Formula & Symmetry & Case & Functional & Remark & Result \\
\hline
HoTaF8 & Cccm & - & r2SCAN & - & crystallographic density D$_{x}$ 4.98 g/cm^3; E$_{hull}$ (compound itself excluded from the hull) 41 meV/atom \\
SrLa$_{2}$Se$_{2}$S$_{2}$ & #43 & - & HSE06 & - & net magnetization 0.00 Bohr magnetons per atom \\
HfSnS3 & Pnma & - & HSE06+D3 & without LO-TO splitting & ω$_{max}$(Γ) 350 cm-1 \\
Rb6MnInO6 & P-1 & - & r2SCAN+U & - & crystallographic density D$_{x}$ 4.33 g/cm^3; E$_{hull}$ (compound itself excluded from the hull) 7 meV/atom \\
(11$\bar{2}$0) NiAs-type MgPo surface & - & - & r2SCAN+rVV10 & - & surface formation energy 0.49 J/m² \\
LiNb$_{2}$O$_{4}$ & #58 & - & r2SCAN & the magnetic order is undecided & net magnetization 0.03 Bohr magnetons per atom \\
Zn$_{2}$SnSb$_{2}$I$_{2}$ & #115 & temperature: 600, bands: hse06, carriers: electrons, doping: 19 & perturbation theory (r2SCAN) & - & ion-clamped dielectric constant passed to AMSET 8.0 \\
Na$_{5}$(CN$_{2}$)$_{2}$(N$_{3}$) & #139 & - & HSE06 & - & calculated E$_{g}$ (direct) 4.04 eV \\
LiLa3Y3Al3Se14 & P1 & (021) surface & r2SCAN+rVV10 & - & surface formation energy 0.67 J/m² \\
Ag$_{2}$ZnGeTe$_{4}$ & #82 & temperature: 300 & r2SCAN+rVV10 & - & κ$_{L}$ along the highest-κ direction at 300 K (r2SCAN, BTE) 1.20 W/m-K; average lattice thermal conductivity κ$_{L}$ at 300 K without isotope scattering (Boltzmann transport equation, r2SCAN) 1.19 W/m-K; r2SCAN BTE 4ph share of heat-carrying phonon scattering at T = 300 K 27.2 %; MFP below which phonons contribute 50% of κ$_{lat}$ at 300 K (r²SCAN, BTE) 40.5 nm; r2SCAN phonon thermal conductivity in the a direction at 300 K from Boltzmann transport theory 1.20 W/m-K; lattice contribution to the thermal conductivity along b at 300 K (Boltzmann transport, r2SCAN meta-GGA) 1.20 W/m-K \\
Au$_{2}$SbAsTe$_{2}$ & #9 & temperature: 600, bands: hse06, carriers: electrons, doping: 19 & strained cells' stresses (r2SCAN+rVV10) & - & longitudinal modulus M passed to AMSET 68 GPa \\
Lu$_{2}$BeO$_{4}$ & #62 & - & DD-RSH-CAM with spin-orbit coupling & - & calculated DD-RSH-CAM minimum direct gap minus fundamental gap 0.00 eV \\
Lu$_{3}$NbOs$_{4}$ & #123 & - & r2SCAN+rVV10 & - & net magnetization 0.00 Bohr magnetons per atom \\
RuRh$_{3}$AgP$_{12}$ & #148 & - & r2SCAN+rVV10 & - & average volume per atom 15.3 A^3/atom \\
V2Mo3O14 & Pna21 & - & r2SCAN+U & - & high-frequency dielectric constant 5.24; lowest optical phonon frequency 31 cm-1; highest zone-centre phonon wavenumber with the longitudinal-optical (LO) correction 1035 cm-1; largest principal refractive index 2.32; maximum principal value of the molybdenum Born effective charge tensor 8.72 e \\
Cs$_{3}$SrSiSe$_{2}$S$_{2}$I & #14 & - & r2SCAN & - & crystallographic density D$_{x}$ 3.88 g/cm^3; E$_{hull}$ (compound itself excluded from the hull) 30 meV/atom; crystal binding energy relative to isolated atoms 3.65 eV/atom \\